First-principles data

HSE06-D3(BJ)//r2SCAN+rVV10 with a ωB97M-V cluster correction gives the etch step (*O)4Si + HF(g) + HF(g) → (*O)3SiF + *OH + HF(g) (HF breaking the Si-O back bond, with a second HF as the proton's relay) on bare α-quartz SiO2(0001), closed by siloxane bridges (1.44 nm² slab model) (remark: not checked against measurements; includes a rearrangement after desorption) a desorption energy E$_{des}$ of the volatile product of -0.32 eV.